Computed values

Formula	Symmetry	System	Method	Remark	Result
CrAu5	P4/mmm	-	AM05	not the ground state	electronic DOS in a window of about ±0.2 eV centered on the Fermi energy 0.628 states/eV per atom; spin polarization P close to the Fermi level 38.51 %; maximum site-projected spin moment 3.329 μ_B
Hf5ZrO3	P31m	-	vdW-DF	-	electronic DOS in a window of about ±0.2 eV centered on the Fermi energy 0.247 states/eV per atom
Hf$_{3}$ZrN$_{4}$	I4/mmm	on the lattice of ZrTi3N4	HSE06 hybrid DFT	-	electronic DOS in a window of about ±0.2 eV centered on the Fermi energy 0.227 states/eV per atom
ReSeTe	P3m1	-	r2SCAN+rVV10	-	electronic DOS in a window of about ±0.2 eV centered on the Fermi energy 0.680 states/eV per atom; ⟨v$_{F}$⟩ 3.821 10⁵ m/s